Computed values

## alpha-cristobalite SiO$_{2}$ (101) surface carrying 4.9 × 10¹⁴ single silanols/cm², band of the O-H stretch of OH bonded to Si (one mode per cell) at the reacting site before the step O-SiMe3* + WF6 → O-WF5* + SiMe3F (earlier: SiMe3(NMe2) binds at O-H and loses NMe2 as HNMe2), lateral cell size 1.6 nm²
r2SCAN+rVV10 results
remark: such values missed their lab check in r2SCAN+rVV10
band position (harmonic approximation): 3783 cm-1
anharmonic vibrational frequency in the Morse approximation: 3595 cm-1
vibrational wavenumber in the harmonic approximation with hydrogen exchanged for deuterium: 2755 cm-1